Calculated properties

Compound & Case & Method & Result \\
\hline
TiO$_2$-terminated (001) surface of tetragonal SrTiO$_3$, bare before adsorbing 0.8 HF per nm² & 1.21 nm² cell & r²SCAN+rVV10 & mean Bader charge before modification of surface O bonded to 1 H of the added atoms -1.25 e; avg. Bader partial charge, surface O carrying 1 added H, after modification -1.30 e; mean length of the intact back bonds to Sr, Ti before the modification (surface O bonded to 1 H of the added atoms) 2.309 Å; mean length of the intact back bonds to Sr, Ti after the modification (surface O bonded to 1 H of the added atoms) 2.610 Å \\
initially clean (10$\bar{1}$0) surface of GaN after 2.0 N per nm² have each been replaced by 3 F & 0.99 nm² cell & r²SCAN+rVV10 & mean Bader charge before modification of surface Ga bonded to 1 F of the added atoms 1.62 e; avg. Bader partial charge, surface Ga carrying 1 added F, after modification 1.77 e; mean interatomic distance, prior to modification, along the Ga–N back bonds that stay intact, for surface Ga binding 1 added F 1.918 Å; mean bond distance from surface Ga carrying 1 added F to its back-bonded N neighbors, intact bonds, after modification 1.936 Å \\